DFT results

r2SCAN gives CdBiBa$_2$O$_6$ (R$\bar{3}$) (element: O) a mean screening shift of the O 1s core level of 0.10 eV.
r2SCAN gives lithium niobite (LiNbO$_2$) (element: O) a mean screening shift of the O 1s core level of 1.09 eV.